Calculated properties

compound & space group & system & functional & remark & result \\
\hline
face-centered cubic Au & - & substitutional Cd (Cd_Au), 1 in 27 & HSE06 hybrid DFT & doubtful & density of states within about 0.4 eV of the Fermi level 0.277 states/eV per atom \\
Ag5Cu4 & P-3m1, no. 164 & neutral Cu-site vacancy (V_Cu) (next to 3 Ag and 9 Cu), 36-atom cell & r2SCAN+D3(BJ) & - & density of states within about 0.4 eV of the Fermi level 0.274 states/eV per atom \\
TiRhAl5 & P4/mmm, no. 123 & substitutional Ni on the Rh site (Ni_Rh), 1 in 4 & r2SCAN+SOC & - & density of states within about 0.4 eV of the Fermi level 0.382 states/eV per atom \\
Y4IrSi7 & P-6m2, no. 187 & middle pair & OFR2 & doubtful & density of states within about 0.4 eV of the Fermi level 0.361 states/eV per atom \\
RbPd2F5 & Imma & neutral F vacancy (site 2 of 2), 32-atom cell & r2SCAN+SOC & - & density of states within about 0.4 eV of the Fermi level 0.304 states/eV per atom \\
PtRh2S4 & I41/amd, no. 141 & neutral S-site vacancy (V_S), 28-atom cell & DFT (PBEsol) & - & density of states within about 0.4 eV of the Fermi level 0.540 states/eV per atom \\
SrAg2Al2 & Cmme, no. 67 & - & HSE06 hybrid DFT & - & density of states within about 0.4 eV of the Fermi level 0.421 states/eV per atom \\
Y4Ag3Ga & R-3m, no. 166 & - & HSE06 hybrid DFT & - & density of states within about 0.4 eV of the Fermi level 0.580 states/eV per atom \\
ordered Hf0.5Zr0.25Ti0.25N & P4/mmm, no. 123 & substitutional O on the N site (O_N) (next to 4 Hf and 2 Zr), 1 in 16 & SOGGA & - & density of states within about 0.4 eV of the Fermi level 0.382 states/eV per atom \\
Mg2Rh3In & Cmmm, no. 65 & - & HSE06 hybrid DFT & - & density of states within about 0.4 eV of the Fermi level 0.328 states/eV per atom \\
Ti3AuH3 & Pm-3n, no. 223 & neutral Ti-on-Au antisite (Ti_Au), 28-atom cell & vdW-DF & - & density of states within about 0.4 eV of the Fermi level 0.564 states/eV per atom \\
HfFeP & Pnma, no. 62 & substitutional As on the P site (As_P), 1 in 8 & HSE06 hybrid DFT & - & density of states within about 0.4 eV of the Fermi level 0.316 states/eV per atom \\
ordered Sn0.5Ge2.5C & P1, no. 1 & neutral Sn-site vacancy (V_Sn), 32-atom cell & r2SCAN meta-GGA & - & density of states within about 0.4 eV of the Fermi level 0.167 states/eV per atom \\
1T-NbS2 & P-3m1, no. 164 & substitutional Se on the S site (Se_S), 1 in 18 & optB88-vdW & - & density of states within about 0.4 eV of the Fermi level 0.538 states/eV per atom \\
Ta3W2 & I4/mmm, no. 139 & neutral H in an interstitial position (H_i), 25-atom cell & OFR2 & - & density of states within about 0.4 eV of the Fermi level 0.840 states/eV per atom \\
Ti6C5O & C2/m, no. 12 & - & optPBE-vdW & - & density of states within about 0.4 eV of the Fermi level 0.287 states/eV per atom \\
CaLa3Pt8 & Cm & K substituting for La (next to 1 Ca, 3 La and 12 Pt), 1 in 9 & vdW-DF-C09 & - & density of states within about 0.4 eV of the Fermi level 0.559 states/eV per atom \\
BaCaMg & I4mm, no. 107 & neutral Ca-site vacancy (V_Ca), 27-atom cell & r2SCAN meta-GGA & - & density of states within about 0.4 eV of the Fermi level 1.082 states/eV per atom \\
Mg4Rh7As6 & Im-3m & neutral Rh vacancy (4-fold site), 34-atom cell & OFR2 & - & density of states within about 0.4 eV of the Fermi level 0.362 states/eV per atom \\
ordered Ta0.5Nb0.5Mo2P3 & P-6m2, no. 187 & - & HSE12s & - & density of states within about 0.4 eV of the Fermi level 0.368 states/eV per atom \\
HfZr2NbN4 & R-3m, no. 166 & substitutional C on the N site (C_N) (next to 3 Hf and 3 Zr), 25% C & rVV10 & - & density of states within about 0.4 eV of the Fermi level 0.322 states/eV per atom \\
VCo2Ga3 & P4/mmm, no. 123 & neutral Co-on-vanadium antisite (Co_V), 24-atom cell & r2SCAN meta-GGA & doubtful & density of states within about 0.4 eV of the Fermi level 0.535 states/eV per atom; spin polarisation near the Fermi level 10.08 %; net spin moment of the cell 7.189 μB; largest spin moment on one atom 1.641 μB \\
PdPt2NiGe2 & P3m1 & Ir substituting for Pt (next to 4 Ge, 3 Pd and 3 Pt), 1 in 12 & HISS & - & density of states within about 0.4 eV of the Fermi level 0.257 states/eV per atom \\
WRuCu2Al6 & Amm2, no. 38 & - & HSE06 hybrid DFT & - & density of states within about 0.4 eV of the Fermi level 0.352 states/eV per atom \\